Computed values

Formula & Symmetry & Case & Theory & Computed band gap [eV] \\
\hline
ordered SrNiSn$_{0.5}$Si$_{0.25}$Ge$_{1.25}$ & Cm, monoclinic & - & DFT-HSE06 & 0.00 \\
Ni$_{2}$Ti$_{4}$P$_{3}$(010) & Amm2, orthorhombic & slab thickness = 10.7 Å & DFT-HSE06 & 0.00 \\
RuW$_{4}$V$_{5}$ & P4/mmm, tetragonal & - & DFT-HSE06 & 0.00 \\
Ba$_{2}$SrNBi & P4/mmm, tetragonal & - & DFT-HSE06 & 0.27 \\
SbP & R3m, rhombohedral & freestanding sheet, number of layers: 1 & TASK & 2.55 \\
InAu$_{8}$(100) & C2/m, monoclinic & slab thickness = 8.6 Å & HSE12s & 0.00 \\
Pd$_{3}$Ta(100) & Pmmn, orthorhombic & slab thickness = 11.3 Å & HISS & 0.00 \\
GaSF & Pnnm & - & r2SCAN-L & 3.44 \\
Cs2CdGeO4 & I-4 & - & DFT-PBEsol & 2.50 \\
Co$_{3}$Sr$_{2}$O$_{5}$ & Immm, orthorhombic & - & DFT-PBEsol & 0.00 \\
RhHfAs & P$\bar{6}$2m, hexagonal & - & DFT-r2SCAN & 0.00 \\
AgMg$_{3}$Ba$_{4}$(110) & P4/mmm, tetragonal & slab thickness = 8.9 Å & HISS & 0.00 \\
Pb$_{3}$SeTe$_{2}$(010) & C2/c, monoclinic & slab thickness = 6.7 Å & HISS & 0.25 \\
TeSe$_{3}$O$_{8}$ & Pm, monoclinic & - & evGW@r2SCAN & 5.74 \\
ordered Ta$_{0.6}$Nb$_{0.4}$C(001) & Immm, orthorhombic & slab thickness = 15.7 Å & DFT-r2SCAN & 0.00 \\
ZrS & - & (100) slab, roughly 9 Å in thickness, outermost S sites occupied by Te & DFT-HSE06 & 0.00 \\